Computed values

Within LDA, polar orthorhombic (Pca21) Hf0.5Zr0.5O2 ((011) film at +2% biaxial strain, one quasi-random Hf16Zr16O64 cell, single domain, axis 1 the long one and 3 along the polarization as counted from fluorite) (remark: not checked against measurements) is found to have a piezoelectric constant e33 of -1.70 C/m², a piezoelectric constant e31 of -2.08 C/m², a piezoelectric constant e32 of -1.81 C/m², a piezoelectric constant e15 of -0.39 C/m² and a piezoelectric constant e24 of 0.67 C/m².
Within GGA-PBEsol, wurtzite AlN with Mg on 12.5% of the cation sites and Ti on 12.5% of the cation sites (stress-free, one quasi-random Al36Mg6Ti6N48 cell, single domain) (remark: not checked against measurements) is found to have a piezoelectric constant e33 of 2.05 C/m², a piezoelectric constant e31 of -0.65 C/m², a piezoelectric constant e15 of -0.26 C/m² and a piezoelectric constant e31,f of a clamped film of -1.62 C/m².
the noncentrosymmetric orthorhombic Pca2₁ polymorph of ZrO₂ ((111) film at -1% biaxial strain, single domain, axis 1 the long one and 3 along the polarization as counted from fluorite) was studied in LDA (remark: not checked against measurements), where its piezoelectric constant e33 equals -2.03 C/m², its piezoelectric constant e31 equals -1.06 C/m², its piezoelectric constant e32 equals -1.79 C/m², its piezoelectric constant e15 equals -0.15 C/m² and its piezoelectric constant e24 equals 0.77 C/m².
wurtzite Al0.67Sc0.33N with La on 8.33% of the cation sites ((0001) film at -3% biaxial strain, one quasi-random Al28Sc16La4N48 cell, single domain) was studied in r²SCAN (remark: not checked against measurements), where its piezoelectric constant e33 equals 1.63 C/m², its piezoelectric constant e31 equals -0.68 C/m², its piezoelectric constant e15 equals -0.68 C/m² and its piezoelectric constant e31,f of a clamped film equals -1.43 C/m².